Calculated properties

- Mn$_{2}$ZrF$_{8}$·6H$_{2}$O [C2/c, no. 15]: r2SCAN+U+rVV10 formation energy -2.0 eV per atom